## monoclinic NiHf2P [P21/m], anion: P
DFT (r2SCAN) results
ΔE_rxn for hydrolytic decomposition yielding PH3: -0.99 eV per H₂O